DFT results

[r2SCAN meta-GGA] B7RuZr3 [Cmcm]: calculated band gap = 0.00 eV
[r²SCAN+rVV10 shifted to the HSE06 gap] ferroelastic O8P2Pb3: onset of direct absorption at 1 per μm = 5.04 eV, calculated onset above band gap = 0.22 eV, onset of direct absorption at 10 per μm = 5.67 eV, direct absorption at 589 nm = 0.00 per μm, efficiency of an ideal solar cell 0.5 μm thick by direct absorption = 0.0 %
[r2SCAN meta-GGA] Cs2Mo3O12Se [P6_3]: mean Bader basin volume (Cs) = 36.1 Å³, mean Bader basin volume (Mo) = 8.9 Å³, mean Bader basin volume (Se) = 14.7 Å³, mean Bader basin volume (O) = 14.8 Å³
[r²SCAN+rVV10] Au2Cl9CuTl3 [P-3m1]: states at Fermi level with spin-orbit coupling = 0.17 per eV per atom
[r²SCAN+rVV10] MgO8Ru2 [P1]: net moment = 0.18 μB/atom
[r2SCAN meta-GGA] C2GaMo4Si [P-6m2]: plasma frequency = 4.84 eV, rms Fermi velocity = 4.78 ×10⁵ m/s, resistivity times mean free path = 10.4 ×10⁻¹⁶ Ω m², lowest plasma frequency = 3.06 eV, highest plasma frequency = 5.52 eV, resistivity times mean free path along best axis = 8.08 ×10⁻¹⁶ Ω m²
[r2SCAN meta-GGA] Ba2BiIn3Pt4 [P-4m2]: states at the Fermi level = 0.36 per eV per atom
[r2SCAN meta-GGA] CaPt5Y4 [P4/mmm]: absorption of a small sphere in water (400 to 700 nm) = 30 μm²/μm³, absorption of a small sphere in water (700 to 1350 nm) = 7.7 μm²/μm³
[r2SCAN meta-GGA] AlMgScZn [Pmmm]: colour CIELAB (L*) = 80, colour CIELAB (a*) = -1, colour CIELAB (b*) = 2, colour CIELAB (C*) = 2
[r2SCAN meta-GGA] Ca3Sn5 [Cmcm]: permittivity at 633 nm (ε1) = -3.5, permittivity at 633 nm (ε2) = 29
[r2SCAN meta-GGA] Nb4Ta3W [P4/mmm]: reflectance (450 nm) = 51 %, reflectance (550 nm) = 50 %, reflectance (633 nm) = 50 %, reflectance (650 nm) = 51 %
[HSE06 hybrid DFT] C5H10N2O8Zn [P-1]: calculated band gap = 5.02 eV
[r2SCAN meta-GGA] MnRh2Si [P4/mmm]: field gradient Vzz (Rh) = 1.42 ×10²¹ V/m², field gradient's asymmetry (Rh) = 0.00, field gradient Vzz (Mn) = 0.02 ×10²¹ V/m², field gradient Vzz (Si) = -2.00 ×10²¹ V/m², field gradient's asymmetry (Si) = 0.00
[r²SCAN+rVV10] Bi2CHf2 [R-3m]: field gradient Vzz (Bi) = -81.7 ×10²¹ V/m², field gradient's asymmetry (Bi) = 0.00, quadrupole coupling size (Bi) = 834 MHz, highest NQR line (Bi) = 139 MHz
[r²SCAN+rVV10] InLaS2 [P6_3/mmc]: energy above hull = 150 meV/atom, cohesive energy = 4.87 eV/atom, density = 4.62 g/cm³
[r2SCAN meta-GGA] Cr3Se8Sn2 [C2/m]: log moment slope with log volume = 0.31, hydrostatic bulk modulus = 41.0 GPa